DFT results

We ran DFT (r2SCAN) on V5Cr4 (I4/mmm) and found that its formation enthalpy is 0.05 eV/atom.
We ran hybrid DFT (HSE06) on Mg2CdHgTe4 (I-4) (+3% biaxial strain in the (001) plane) and found that its calculated band gap is 1.72 eV.
We ran hybrid DFT (HSE06) on scheelite-type YVO4 (I41/a) (-1.5% uniaxial strain along [001]) (remark: doubtful) and found that its conduction-band effective mass is 2.97 m0.
When SSe₉Zr₅ (P3m1) is calculated with HISS+SOC, the calculated minimum direct band gap is 1.861 eV.
When Co₃Ir₃TaW (Amm2) (pressurized to 5 GPa) is calculated with DFT (PBEsol), the cell volume per atom is 12.9 Å^3/atom.
We ran optB86b-vdW on Al₄As₄TeZn (R3m) (same cell size and shape as ZnAl₄As₄Se) and found that its calculated band gap is 1.13 eV.
When Ca₂MgO₃ (P3̄m1) is calculated with rigid-ion Morse (force field), the cell volume per atom is 12.2 Å^3/atom.
When potassium uranate (Cmmm) is calculated with DFT (r2SCAN), the min. optical phonon freq. at Γ (imag. as negative) is 67.70 cm⁻¹.
We ran DFT (r2SCAN) on Cu₅MgS₅Se (P3m1) and found that its unit cell dimension a is 3.737 Å, its cell parameter along the c axis is 18.34 Å, its mass density is 4.350 g/cc, its mean nearest-neighbour distance is 2.265 Å, its shortest Mg–neighbor distance in the first coordination shell is 2.371 Å and its longest Mg–X distance (X = first-shell neighbor) is 2.448 Å.
When FrKNaSb (P3̄m1) is calculated with hybrid DFT (HSE06), the calculated band gap is 0.69 eV.
We ran DFT (LDA) on Al₂B₃In₃P₈ (P222) and found that its harmonic average of the effective mass of holes over crystal directions is 0.244 m0.
We ran AM05 on half-Heusler HfPbPt and found that its min. optical phonon freq. at Γ (imag. as negative) is 130.8 cm⁻¹.
We ran DFT (r2SCAN) on Hf3TiCu6 (Amm2) and found that its calculated band gap is 0.00 eV.
When CuTi₂V₃ (R3̄m) is calculated with hybrid DFT (HSE06), the formation enthalpy is 0.06 eV/atom.
We ran v2-sregTM on Cs₂H₆MnNa (P3̄m1) ((0001) biaxial strain, ε = -1.5%) and found that its maximum spin magnetic moment on a single atom is 2.001 Bohr magnetons.
When beta-lithium orthotantalate (-1% uniaxial deformation along [001]) is calculated with DFT (PBEsol) (remark: doubtful), the harmonic average of the effective mass of holes over crystal directions is 1.769 m0.